Simulation summary

formula	space group	case	method	remark	result
Ca11Al14O32	C2	-	r²SCAN	-	Raman shift of the strongest line 521 cm-1; integrated intensity of the strongest Raman line as a percentage of the total 10; absolute Raman scattering efficiency of the strongest line 6.3 ×10⁻⁹ per cm per sr; combined scattering efficiency of all Raman-active modes 63 ×10⁻⁹ per cm per sr; average high-frequency dielectric constant ε_∞ 2.55
Ca2Cu2Ga	Immm	-	r²SCAN	-	highest phonon frequency ω_max 225 cm-1; average phonon frequency 137 cm-1; Θ_D from the first moment of the phonon DOS 264 K; widest phononic band gap 0 cm-1; ZPVE 25.6 meV atom⁻¹; specific heat at constant volume at 298 K 0.433 kJ/(kg K)
YScSi2O7	C2	-	r²SCAN	-	shortest Si–O distance 1.62 angstrom; shortest Sc–O distance 2.11 angstrom; shortest Y–O distance 2.22 angstrom
AgInF4	P21/c	-	r²SCAN	-	formation energy from the elements -2.3 eV per atom
ScPdGe	P-62m	-	r²SCAN	without LO-TO splitting	highest optical phonon frequency at Γ 261 cm-1
Ba5Sm8Mn4O21	I4/m	-	r2SCAN+U	-	per-axis rms displacement of Ba atoms from equilibrium at 0 K 0.039 angstrom; per-axis rms displacement of Sm atoms from equilibrium at 0 K 0.030 angstrom; per-axis rms displacement of Mn atoms from equilibrium at 0 K 0.041 angstrom; per-axis rms displacement of O atoms from equilibrium at 0 K 0.061 angstrom
germanium monosulfide	P21/m	negative charge carriers (e⁻)	r2SCAN + SOC	The undoped crystal's own electrons and holes change the coefficient by 10 μV/K or more up to 10¹⁹ per cm³ at 600 K and up to 10¹⁹ at 900 K, and the second set's often at heavier doping and lower temperature too. Those values hang on the gap, and on giving electrons and holes the same relaxation time. r2SCAN usually makes a gap too narrow. HSE06 gives these bands a gap of 0.47 eV	Seebeck coefficient S at T = 300 K and doping concentration 1e+18 cm⁻³ -326 μV K⁻¹; Seebeck coefficient S at T = 300 K and doping concentration 1e+19 cm⁻³ -149 μV K⁻¹; Seebeck coefficient S at T = 300 K and doping concentration 1e+20 cm⁻³ -43 μV K⁻¹
pyrochlore mercury pyroantimonate	-	-	r²SCAN	-	wavenumber of the highest-lying longitudinal polar phonon 755 cm-1
Na2B2Se7	C2/c	-	HSE06	-	clamped-ion dielectric permittivity ε(∞) 5.25; index of refraction (n) 2.29; double refraction 0.583; normal-incidence reflectance below the band gap 0.154; electronic part of the polarisability (α_el) 37.0 Å³ per formula unit
Bi2MgSnO6	R3	-	r²SCAN	-	maximum longitudinal piezoelectric coefficient e_33* 4.36 C m⁻²; highest longitudinal piezoelectric charge constant d 71.8 pC/N; largest shear component of the piezoelectric strain tensor 135 pC/N; hydrostatic piezoelectric strain coefficient (magnitude) 28.0 pC/N; maximum longitudinal g coefficient 115 mV m/N; maximum thickness-mode electromechanical coupling coefficient k_t² 34.6 %
Cu3CrO6	R-3	-	r²SCAN	-	Cu-projected mean phonon frequency 218 cm-1; Cr-projected mean phonon frequency 246 cm-1; O-projected mean phonon frequency 405 cm-1
lutetia	R-3c	T = 600 K	r²SCAN	-	median phonon mean free path for heat conduction 60 nm; median velocity of the phonons responsible for heat conduction 2.6 km s⁻¹; median τ of heat-carrying phonons 19 ps
BaGeB2Se6	P1	T = 600 K	r²SCAN	-	median phonon mean free path for heat conduction 16 nm; median velocity of the phonons responsible for heat conduction 2.0 km s⁻¹; median τ of heat-carrying phonons 6.9 ps
Li2MnSnS4	Pna21	at 300 K	r²SCAN	-	median phonon mean free path for heat conduction 94 nm; median velocity of the phonons responsible for heat conduction 2.1 km s⁻¹; median τ of heat-carrying phonons 42 ps
SnGe2O6	C2/c	holes	r2SCAN + SOC	-	peak thermoelectric power factor per relaxation time at 300 K 8.5 ×10¹⁰ W/(m K² s); peak thermoelectric power factor per relaxation time at 600 K 14 ×10¹⁰ W/(m K² s); peak thermoelectric power factor per relaxation time at 900 K 16 ×10¹⁰ W/(m K² s)
Sr2MnS3	Pnma	T = 300 K	r²SCAN	-	phonon thermal conductivity 2.1 W/(m·K); isotope-pure lattice thermal conductivity (LTC) 2.1 W/(m·K); lattice contribution to the thermal conductivity with 100 nm grains 1.6 W/(m·K); lattice thermal diffusivity (D_lat) 1.3 mm²/s; C_V per unit volume 1.61 MJ/(m³ K); anharmonic phonon linewidth as a percentage of phonon frequency (weighted by heat capacity) 1.8
Ba2Fe2Ti4O13	C2/m	-	r2SCAN+U	-	shortest Ti–O distance 1.80 angstrom; shortest Fe–O distance 1.92 angstrom; shortest Ba–O distance 2.69 angstrom
palladium sulfite	P21/m	-	r2SCAN + SOC	The undoped crystal's own electrons and holes change the coefficient by 10 μV/K or more up to 10¹⁹ per cm³ at 900 K, and the second set's often at heavier doping and lower temperature too. Those values hang on the gap, and on giving electrons and holes the same relaxation time. r2SCAN usually makes a gap too narrow. HSE06 gives these bands a gap of 2.38 eV	intrinsic carrier density at 600 K 7.4e+15 per cm³; intrinsic carrier density at 900 K 4.7e+17 per cm³
MoSBr	F-43m	-	r²SCAN	-	Mo-projected mean phonon frequency 235 cm-1; S-projected mean phonon frequency 325 cm-1; Br-projected mean phonon frequency 134 cm-1
6H-CaAlSi	-	-	r²SCAN	-	per-axis rms displacement of Ca atoms from equilibrium at 298 K 0.102 angstrom; per-axis rms displacement of Al atoms from equilibrium at 298 K 0.133 angstrom; per-axis rms displacement of Si atoms from equilibrium at 298 K 0.098 angstrom
SrCaSn2O6	Pmn21	T = 600 K	r²SCAN	-	100 × F_cubic/F_harmonic at classical thermal displacements 21; percent of heat-carrying phonon scattering due to four-phonon processes 18; coherences' conductivity κ_C as a percentage of total lattice thermal conductivity 29
CoAsS	P213	-	r2SCAN + SOC	The undoped crystal's own electrons and holes change the coefficient by 10 μV/K or more up to 10¹⁸ per cm³ at 900 K, and the second set's often at heavier doping and lower temperature too. Those values hang on the gap, and on giving electrons and holes the same relaxation time. r2SCAN usually makes a gap too narrow. HSE06 gives these bands a gap of 1.72 eV	intrinsic Seebeck coefficient at 600 K with DOS scattering 797 μV K⁻¹; intrinsic Seebeck coefficient at 900 K with DOS scattering 450 μV K⁻¹
BaLaGaO4	P212121	-	r²SCAN	-	specific heat at constant volume at 298 K 0.355 kJ/(kg K)
Ca4As2S	I-42d	-	r²SCAN	-	Ca-projected mean phonon frequency 170 cm-1; As-projected mean phonon frequency 140 cm-1; S-projected mean phonon frequency 173 cm-1